First-principles data

Crystal; Space group; Theory; Remark; Formation energy from the elements [eV per atom]
PtCoSi; P4/nmm; MACE-MPA-0 (machine-learned potential); -; -0.53
HfTi2In; No. 47; PBEsol; -; -0.11
ordered In1.5Ga0.5BAs3; No. 156; MS-B86bl; doubtful: it includes the strain energy of another functional's geometry; 0.09
CsSnCl2Br; No. 8; SOGGA; -; -1.41
Zr3Ti3Ge2P; No. 189; PET-OMat-S (machine-learned potential); -; -0.93
Pd2Cl3F5; Cm; PBEsol; -; -0.85
PtAu; No. 129; r2SCAN; -; 0.03
Cd2Hg2SeTe3; Pmm2; LDA; -; -0.27
CuPdNi2Ge2; No. 99; r2SCAN; -; -0.22
ordered In0.25Ga0.5Al0.25Sb0.25As0.75; No. 38; HSE06; -; -0.36
ordered GaAs0.8Sb0.2; No. 160; LDA; -; -0.27
Cs2PbCl2Br2; I4/mmm; SevenNet-0 (machine-learned potential); -; -1.66
AgSO4 (silver(II) sulfate); No. 82; MACE-MPA-0 (machine-learned potential); doubtful: it relaxed to a cell whose proportions differ from the given one's by over 8%; -1.08
Cs4K2Rb2SeS3; Fmm2; HSE06; -; -1.10
Ti6PtIn; Pm-3; LDA; doubtful: it includes the strain energy of another functional's geometry; -0.42
Ba2Sr4ZrO8; No. 139; r2SCAN; -; -3.07